Within r²SCAN+rVV10, the (010) surface of SrW2O6 (C2/m) (13.2 Å film) is found to have an electron affinity (EA) of 4.57 eV.